DFT results

Calculations on GaCmI (space group P-3m1) with r2SCAN+rVV10 yield a ΔE$_{f}$ of -1.10 eV per atom.

Calculations on Rh$_{2}$Y$_{5}$Te (space group I4/mcm) with r²SCAN yield a total DOS at the Fermi energy calculated with SOC of 0.90 per eV per atom.

With r²SCAN, we obtain for SnIrNiLaP (space group P4/nmm) a La 5d orbital occupancy per atom of 2.3, an occupied La 5d band center relative to the Fermi level of -3.02 eV, a La 4f orbital occupancy per atom of 0.2, an occupied La 4f band center relative to the Fermi level of -2.05 eV, a Ni 3d orbital occupancy per atom of 8.8 and an occupied Ni 3d band center relative to the Fermi level of -2.32 eV.

With r²SCAN, we obtain for GaCsHP$_{3}$O$_{10}$ (space group Pca2$_{1}$) an electron density-of-states effective mass of 0.51 mₑ, an effective density of states in the conduction band at 300 K of 9.2e+18 cm^-3, an energy of the next conduction band above the lowest one of 0.44 eV, a valence-band hole effective mass of 27 mₑ, a hole DOS mass m$_{dh}$ of 14 mₑ and a valence band effective density of states N$_{v}$ at 300 K of 1.3e+21 cm^-3.